{"compound": "a-Al₂O₃ functionalized with OH at 7.2 groups/nm²", "system": "surface Al atom (bonded to 5 O, and to I of the adsorbate; 2.0 Å below the adsorbate-free surface's top heavy atom) beside intact adsorbed HfI4, adsorbate coverage of 0.90 per nm²", "method": "r²SCAN on r²SCAN+rVV10 geometries", "remark": "one small patch, and a learned potential made the glass; the surface is metastable, as it has a lower form; a bond of the surface opens", "Bader charge of Al (ground state) [e]": 2.49, "Bader charge of Al (with the core hole, counting its charge) [e]": 2.77}